Formula  Symmetry  Case  Method  Remark  γ_surf [J/m^2]
CaGeSeO6(11-20) slab  P312  7.3 Å slab  MS0  doubtful: it includes the strain energy of another functional's geometry  1.11
HfZrB4  P6/mmm  (11-20) surface, 7.9 Å film  HISS+SOC  doubtful: it includes the strain energy of another functional's geometry  4.04
Sc4SiSe3  I4/mmm  (100) surface, 13.5 Å film  r2SCAN+SOC  doubtful: it includes the strain energy of another functional's geometry  0.64
MnCs2Cl6(110) slab  Fm-3m  10.7 Å slab  DFT-HSE06  -  0.10
CoOsF6  R-3  (11-20) surface, 5.2 Å film  DFT-r2SCAN  doubtful: the reference from which the result counts may be unsound  0.83
TaMo3C2N2  P-6m2  (11-20) surface, 7.2 Å film  DFT-r2SCAN  -  3.10
Cd3Mg2STe4(010) slab  Cm  6.7 Å slab  DFT-PBEsol  -  0.35
MoVN2(11-20) slab  P-6m2  4.2 Å slab  r2SCAN+D3(BJ)-ATM  -  3.19
Mo3Ta4(0001) slab  R-3m  19.6 Å slab  DFT-HSE06  doubtful: it includes the strain energy of another functional's geometry  3.09
LaRhSb2  P4/nmm  (101) surface, 12.0 Å film  HSEsol  doubtful: it includes the strain energy of another functional's geometry  0.79
pyrite-type rhodium dioxide(110) slab  -  6.8 Å slab  MACE-MPA-0 (machine-learned potential)  -  1.17
SnZrScC(11-20) slab  P-6m2  6.7 Å slab  DFT (LDA)  doubtful: it includes the strain energy of another functional's geometry  2.01
Ti5Zn4Al  P4/mmm  (110) surface, 7.9 Å film  DFT-PBEsol  -  1.92
SnGeSeTe(010) slab  R3m  8.3 Å slab  DFT-HSE06  doubtful: it includes the strain energy of another functional's geometry  0.16
YbPdBi  F-43m  (110) surface, 11.7 Å film  HSE03  doubtful: it includes the strain energy of another functional's geometry  0.72
GaPd2Sr2(010) slab  C2/c  11.9 Å slab  DFT-PBEsol  -  0.91
FrK2NbO4  I-42m  (100) surface, 13.0 Å film  PET-MAD-S 1.6 (machine-learned potential)  -  0.36
LaZrTe3  C2/m  (100) surface, 12.6 Å film  N12  doubtful: it includes the strain energy of another functional's geometry  0.26
Zr4AlC2Sb  P-6m2  (11-20) surface, 8.3 Å film  DFT-PBEsol  -  1.97
RuRh8  I4/mmm  (100) surface, 8.0 Å film  DFT-r2SCAN  -  2.62
CaAs  P-62m  (10-10) surface, 11.3 Å film  BEEF-vdW  doubtful: it includes the strain energy of another functional's geometry  0.93
Ti3Pd4  I4/mmm  (001) surface, 10.2 Å film  rev-vdW-DF2  doubtful: it includes the strain energy of another functional's geometry  2.44
VYN2(11-20) slab  P63/mmc  4.6 Å slab  DFT-r2SCAN  -  1.95
InGa2B2P5  R3m  (11-20) surface, 5.4 Å film  DFT (LDA)  doubtful: it includes the strain energy of another functional's geometry  0.61
In2Te  C2/m  (001) surface, 6.2 Å film  DFT-r2SCAN  doubtful: it includes the strain energy of another functional's geometry  0.11
AlCuCo(100) slab  P21/m  7.7 Å slab  DFT-PBEsol  -  1.93
AlY3Se2(001) slab  Immm  12.7 Å slab  HSE12s  doubtful: it includes the strain energy of another functional's geometry  1.02
Al8Mo3(100) slab  C2/m  9.0 Å slab  r2SCAN+SOC  -  2.44
Pd3Ag4  Immm  (010) surface, 4.0 Å film  DFT-HSE06  doubtful: it includes the strain energy of another functional's geometry  1.14
KAuCl4  P21/c  (001) surface, 18.1 Å film  DFT-PBEsol  -  0.11
Sc2MgO(11-20) slab  R3m  4.8 Å slab  MACE-MPA-0 (machine-learned potential)  -  1.12
barium tellurate(001) slab  P21/c  20.3 Å slab  PBEsol+D3(BJ)  doubtful: it includes the strain energy of another functional's geometry  0.71